Simulation summary

* vacuum-separated Hf0.5Zr0.5O2 (111) slab containing 5 cation layers and constructed from the monoclinic structure (space group P21/c), Hf/Zr alternating plane by plane, after adsorption of 4 HF per side per 49 Å² cell: r²SCAN+rVV10 (remark: not checked against measurements; sensitive to the arrangement of H) mean bond length of F bound to 1 cation (at the face with the lower vacuum level) 1.98 Å, mean Bader charge of F bound to 1 cation (at the face with the lower vacuum level) -0.74 e, average metal–fluorine bond distance for F bonded to 2 cations on the side with the lower vacuum level 2.08 angstrom, ⟨q_Bader⟩ of F bound to 2 cations at the lower-E_vac surface -0.76 e, average metal–oxygen bond distance for O bonded to 3 cations on the side with the lower vacuum level 2.08 angstrom, ⟨q_Bader⟩ of O bound to 3 cations at the lower-E_vac surface -1.30 e
* a free-standing (011) film of 8 cation layers cut from monoclinic (P21/c) ZrO2, with 3 HF taken up on each face per 38 Å² cell: r²SCAN+rVV10 (remark: not checked against measurements) mean d(cation–F) for 1-coordinate F at the surface 1.98 angstrom, average atoms-in-molecules (AIM) charge per surface F atom bonded to 1 cation -0.74 e, average bond length of 2-fold coordinated surface F 2.14 angstrom, average Bader charge of 2-fold coordinated surface F -0.77 e, average bond length of 3-fold coordinated surface O 2.09 angstrom, average Bader charge of 3-fold coordinated surface O -1.31 e
* vacuum-separated HfO2 (110) slab containing 8 cation layers and constructed from the monoclinic structure (space group P21/c), 3 O replaced by 2 F apiece on each surface per 38 Å² cell: r²SCAN+rVV10 (remark: not checked against measurements) mean d(cation–F) for 1-coordinate F at the surface 1.88 angstrom, average atoms-in-molecules (AIM) charge per surface F atom bonded to 1 cation -0.65 e, average bond length of 2-fold coordinated surface F 2.14 angstrom, average Bader charge of 2-fold coordinated surface F -0.75 e, average bond length of 3-fold coordinated surface O 2.07 angstrom, average Bader charge of 3-fold coordinated surface O -1.27 e